Computed values

Calculations on CaAl2Te4 in Cccm with r2SCAN+rVV10 yield an elastic modulus c44 of 5.7 GPa, an elastic modulus c55 of 20.3 GPa and an elastic modulus c66 of 22.3 GPa.
Calculations on monoclinic FeCoSi2 in No. 4 with r²SCAN yield an elastic modulus c11 of 411 GPa, an elastic modulus c12 of 145 GPa, an elastic modulus c13 of 143 GPa, an elastic modulus c22 of 416 GPa, an elastic modulus c23 of 144 GPa and an elastic modulus c33 of 413 GPa.
With r²SCAN, we obtain for cubic NbW2Mo in No. 216 an elastic modulus c11 of 482 GPa, an elastic modulus c12 of 168 GPa and an elastic modulus c44 of 101 GPa.
Calculations on triclinic La6CrGe2Se14 in No. 1 with r2SCAN+rVV10 yield an elastic modulus c44 of 28.8 GPa, an elastic modulus c55 of 33.5 GPa, an elastic modulus c66 of 32.8 GPa, an elastic modulus c14 of 0.2 GPa, an elastic modulus c15 of 0.0 GPa and an elastic modulus c16 of -0.7 GPa.